Simulation summary

| crystal | symmetry | theory | rigidity modulus [GPa] | Young's modulus [GPa] |
|---|---|---|---|---|
| Cu$_2$HfI$_6$ | P$\bar{1}$ | r²SCAN+rVV10 | 8 | 21 |
| FeCo3Ge4 | R3 | r2SCAN meta-GGA | 89 | 227 |